pristine Ru(0001), tricarbonyl(trimethylenemethane)ruthenium adsorbed on a full inhibitor layer of acetylacetone (enol) (bound by Hacac → C5H7O2* + ½ H2; 2.5 per nm²), in-plane cell area 1.57 nm²
functional: transition-state theory on r2SCAN+rVV10
remark: not checked against measurements; with estimated vibrations
activation energy of non-dissociative desorption at 250 °C (Arrhenius): 0.49 eV
log10 of the pre-exponential factor for molecular desorption in s⁻¹ at 250 °C: 17.6
common logarithm of k_des in s⁻¹ for the molecularly adsorbed species leaving intact at 150 °C: 11.6
common logarithm of k_des in s⁻¹ for the molecularly adsorbed species leaving intact at 250 °C: 12.8

substitutional N at the O site in amorphous Ga2O3, on a threefold O site with Ga neighbors at 1.86, 1.89 and 1.96 Å in the pristine host, Fermi energy at the conduction band edge, with respect to ½N2 and ½O2
functional: DFT (r2SCAN)
remark: a learned potential made the glass; not checked against measurements, and a related check on crystals missed; one site in one model
E^f (q = +1): 6.41 eV
E^f (q = -1): 3.23 eV

interstitial carbon just below the aluminum-terminated (100) surface of RuAl, most stable subsurface site within 2.15 Å of the surface, 1.4 C per nm²
functional: rev-vdW-DF2
wavenumber ν̃ of the lowest of three localised carbon vibrations in a static lattice: 599 cm-1
vibrational wavenumber of C in the frozen host (intermediate mode of three): 601 cm-1
frequency ν of the stiffest of the three localized C modes with the host held fixed: 640 cm-1

wurtzite AlN (P63mc), interstitial H, in the lowest form on its migration path
functional: DFT (r2SCAN)
remark: a rival form or path lies close; not checked against measurements
V_rel (q = +1, EF = VBM): 5.5 Å3
V_rel (q = +1, EF = CBM): 12.3 Å3

H/Ge(100)-(2×1) at 1 ML coverage (one H on each dimerized Ge), band of the antisymmetric deformation of CH3 bonded to N (12 modes per cell) at the reacting site after the step Ge-H* + Hf(NMe2)4 → Ge-Hf(NMe2)3* + HNMe2, 1.3 nm² per periodic cell
functional: rev-vdW-DF2
remark: the product may have lower forms
harmonic vibrational frequency (intensity-weighted average): 1428 cm-1

Si(100)-2×1:H, with a single H on every dimer atom, reaction Si-H* + SiH3Cl → Si-SiH3* + HCl, in-plane cell area 1.18 nm²
functional: r2SCAN+rVV10
length of the new Si-Si bond in the product: 2.34 Å

clean (100)-oriented TiN surface, O atom (bonded to C, and to Ti of the surface) of intact adsorbed acetic acid, areal coverage of 0.86 per square nanometer
functional: r2SCAN ΔSCF on r2SCAN+rVV10 geometries
remark: not checked against measurements
O 1s binding energy shift relative to O bonded to C in gas-phase AcOH (work function of the adsorbate-free surface added): -2.75 eV
initial-state component of the O 1s binding energy shift with respect to O bound to C in gaseous AcOH, vacuum-referenced by adding the adsorbate-free surface's work function: 0.60 eV
final-state component ΔE_final of the O 1s shift from O bonded to C in AcOH gas, after addition of the work function of the surface without adsorbate: -3.35 eV

ZrO2:Ga,Nb (3.12 and 3.12 cat%, respectively) in the monoclinic P21/c phase, zero pressure, one Zr30GaNbO64 SQS
functional: hybrid DFT (HSE06)
remark: not checked against measurements
computed VBM–CBM gap (counting any defect levels): 4.67 eV

α-PbO2-type TiO2 with 2 Ta for Ti and 2 N for O in 8 formula units, lowest arrangement found, stress-free
functional: DFT (PBEsol)
remark: the same calculation in r2SCAN+rVV10 missed its lab check; these methods wrongly put other TiO2 phases below rutile; the α-PbO2-type cell's phonons weren't tested
E − E_rutile: -23.5 meV per formula unit

zinc monoxide (P6_3mc, no. 186), Zn-site In at an IDB* on the (10-10) plane, in the q = +1 charge state
functional: DFT (r2SCAN)
QTAIM charge of In in the site adjacent to the fault plane: 1.85 e
nearest-neighbor distance of In on the site nearest the fault plane: 2.045 Å
Bader charge on In in the bulk-like region far from the fault: 1.84 e
dNN(In) far from the fault: 2.055 Å

NH3* → NH2* + H* on Si-terminated TiSi(210) (b < c < a)
functional: RPBE//rev-vdW-DF2
remark: not checked against measurements
energy of reaction with all species adsorbed separately: 0.43 eV

Cl-substituted rutile TiO2(110) (initially bare, 7.8 O/nm² replaced, 2 Cl per O), removal of one surface atom as TiCl4(g), 1.15 nm² slab cell
functional: RPBE//r2SCAN+rVV10
remark: not checked against measurements; a rebuilt layer, which a real surface needn't reach; an upper bound; sensitive to the slab's thickness
ΔE_rem (minimum over sites found, any ligands supplied by the surface): -1.64 eV